DFT results

| Crystal | Symmetry | Case | Theory | Remark | Result |
|---|---|---|---|---|---|
| β-Si₃N₄(101̄0) covered with NH₂ (4.5 nm⁻²) and NH (4.5 nm⁻²) | - | band of the symmetric N-H stretch of hydrogen-bonded NH2 bonded to Si (2 modes per cell) at the reacting site before the step N-H* + SiMe3(NMe2) → N-SiMe3* + HNMe2, simulation cell of 1.3 nm² | rev-vdW-DF2 | not checked against measurements | IR intensity per cell with the field normal to the surface 4.2 km/mol |
| Ag segregant at the coincidence interface between Mo(110) and β-Si₃N₄(0001) | - | solute occupying an Mo site 1.1 Å from the interface plane, one per 1.05 nm², surface cells matched 15:2, rotated by 19.5°, Si₃N₄ strained 3.6% and 1.5% | r²SCAN | not checked against measurements; an idealized interface, with no sites tried inside the Si3N4 | ΔE_seg (bulk Mo substitutional reference, negative = exothermic segregation) -0.89 eV |
| wurtzite GaN | P63mc | As on N's site next to Mn on Ga's site, charge +2, spin 1, about C3v symmetry, nucleus: Mn with 3 N at 1.80 to 1.81 Å and 1 As at 2.23 Å, part of the defect and with the most spin | HSE06 | - | atomic spin population (Voronoi partitioning) 2.463 electrons; s contribution to the site's PAW-sphere spin magnetisation 0.022 electrons; site-projected net spin of p character (PAW sphere) -0.007 electrons; d-projected spin magnetization within the atom's PAW sphere 2.407 electrons |
| (CH₃)₃CNH₂(ads) → CH₃C(CH₂)(CH₃)NH₂(ads) + H(ads) on Ru(0001) at a CH₂CHCH₂ precoverage of 2.9 nm⁻² | - | A = 1.02 nm² | r2SCAN+rVV10//rev-vdW-DF2 | the same calculation in rev-vdW-DF2 missed its lab check on clean surfaces' barriers; any barrier to entering the layer is left out | apparent activation energy relative to the gas-phase reactant -0.52 eV |
| single interstitial Au atom in a-Al₂O₃ | - | charge state q = 0, lowest-energy site per supercell, averaged over supercells | r2SCAN+rVV10 on r2SCAN geometries | not checked against measurements; a learned potential made the glass | insertion energy relative to bulk Au 2.78 eV; E_sol (ref. free Au atom) -1.04 eV |
| alpha-Al2O3 | R-3c | C on Al's site next to a vacancy of O, net spin 1 μB at charge +2 and 0 μB at charge +1 | HISS | one charge is never the lowest (negative U); a lower electronic state was found; one vibration describes it poorly; such values missed their lab check | Huang–Rhys factor in charge state +2, starting from the geometry of charge state +1 25; accepting-mode phonon energy ħΩ for charge state +2, along the +2/+1 configuration coordinate 110 meV; Huang–Rhys factor in charge state +1, starting from the geometry of charge state +2 56; accepting-mode phonon energy ħΩ for charge state +1, along the +2/+1 configuration coordinate 59 meV; emission FWHM at 0 K for electron capture in charge state +2 0.59 eV |
| gaseous Co(CO)3(NO) | - | - | r2SCAN-D4//PBE0-D3(BJ) | the program warned about an electronic state | energy of the triplet relative to the broken-symmetry singlet 136.0 kJ/mol |
| reaction Ir(CH2CHCHCH2)(Cp)* → Ir(Cp)* + CH2CHCHCH2* on Ir(111) precovered with 1.9 (Cp) per nm² | - | A = 1.61 nm² | harmonic transition-state theory on rev-vdW-DF2 | this method missed its lab check on clean surfaces' barriers; the layer has a lower arrangement that the search missed; DFT didn't follow the whole path; may be too fast, as any rise to the separated fragments isn't counted | log10 k_fwd (s⁻¹) at 200 °C 0.6; log10 k_fwd (s⁻¹) at 300 °C 2.9; log10 k_fwd (s⁻¹) at 400 °C 4.5; log10 of the probability of reaction per impinging gas molecule at 300 °C, provided the layer does not block it -7.3 |
| a 3-atom Fe cluster on bare AlN(10-10) | - | unreacted with the surface | PBEsol | the same calculation in r2SCAN+rVV10 missed its lab check; the heaped form may be barely stable, or a saddle | energy of the heaped or upright form relative to the flat-lying form 1.11 eV |
| single F atom inserted into amorphous W₄N | - | single cell, highest saddle point on the lowest-barrier percolation path, W neighbors at 2.03, 2.05 and 2.38 Å, no ZPE correction | PBEsol on rescaled r2SCAN geometries | not checked against measurements; for H in metallic glasses such barriers are mostly above the measured ones; a learned potential made the glass | permeation activation energy E_P per atom with respect to F₂ gas 0.48 eV |
| reaction Co(acac)2(g) + 5/3 (CH3)2NNH2(g) → Co(s) + 5/3 CH3NCH2(g) + 5/3 HCN(g) + 4 CO(g) + 13/3 CH4(g) | - | acac: acetylacetonate | r2SCAN+rVV10//rev-vdW-DF2 | this method missed its lab check, putting depositions too far uphill | ΔE_el for the reaction 5.45 eV; free energy of reaction, ΔG_r, at 200 °C and a partial pressure of 1 bar for each gas -2.07 eV; free energy of reaction, ΔG_r, at 300 °C and a partial pressure of 1 bar for each gas -3.46 eV; free energy of reaction, ΔG_r, at 400 °C and a partial pressure of 1 bar for each gas -4.83 eV |
| Hf₀.₅Zr₀.₅O₂/SiO₂/(001) Si heterostructure | - | O atom (bonded to 3 Si at 1.77 to 1.82 Å; 4.4 Å from the defect's centre; at the Si/SiO2 interface at the channel's lower face) at an O vacancy (charge +2; 2.3 Å into the amorphous SiO2 from the SiO2/Hf0.5Zr0.5O2 interface nearest the channel's lower face) in a stack | r2SCAN ΔSCF on HSE06 geometries | atoms' shifts narrowly missed their lab check; one small model of the interface; includes a wider rearrangement of the stack; atoms move off their sites | E_B(O 1s, with defect) − E_B(O 1s, same atom without defect) 2.07 eV |